Calculated properties

r2SCAN meta-GGA run on Ti5VCo4 (space group No. 123) finished: mean imaginary relative permittivity ε″ due to interband transitions in the 800–2500 nm range = 30.0, volume-normalized absorption cross-section of a small spherical particle in water, averaged over λ = 700–1350 nm = 5.4 μm² per μm³, volume-normalized absorption cross-section of a small spherical particle in water, averaged over λ = 400–700 nm = 8.7 μm² per μm³
r2SCAN meta-GGA run on Dy6Ni2Sn (space group Immm) finished: mean imaginary relative permittivity ε″ due to interband transitions in the 800–2500 nm range = 38.5, volume-normalized absorption cross-section of a small spherical particle in water, averaged over λ = 700–1350 nm = 5.7 μm² per μm³, volume-normalized absorption cross-section of a small spherical particle in water, averaged over λ = 400–700 nm = 17.5 μm² per μm³
r2SCAN meta-GGA run on Fe3CoB4 (space group Pm) finished: mean imaginary relative permittivity ε″ due to interband transitions in the 800–2500 nm range = 44.9, volume-normalized absorption cross-section of a small spherical particle in water, averaged over λ = 700–1350 nm = 4.9 μm² per μm³, volume-normalized absorption cross-section of a small spherical particle in water, averaged over λ = 400–700 nm = 15.4 μm² per μm³
r2SCAN meta-GGA run on PtGe2 (space group Pnnm) finished: mean imaginary relative permittivity ε″ due to interband transitions in the 800–2500 nm range = 22.4, volume-normalized absorption cross-section of a small spherical particle in water, averaged over λ = 700–1350 nm = 6.8 μm² per μm³, volume-normalized absorption cross-section of a small spherical particle in water, averaged over λ = 400–700 nm = 8.0 μm² per μm³